Calculated properties

r2SCAN+rVV10 gives the reaction Ru(tmm)(CO)3 → Ru(tmm)(CO)2* + CO* (Ru(tmm)(CO)3 = tricarbonyl(trimethylenemethane)ruthenium) at a full inhibitor layer of benzotriazole (bound by benzotriazole → C6H5N3*; 1.9 per nm²) on bare Ru(0001) surface (1.57 nm² cell) (remark: not checked against measurements; the inhibitors move aside, over an unknown barrier) a reaction energy (from the separated reactants to the adsorbed products) of -2.59 eV.

RPBE//rev-vdW-DF2 predicts that SiF* → F* + Si* on Mo(110) (remark: not checked against measurements) has a reaction energy (each species adsorbed separately) of 0.44 eV.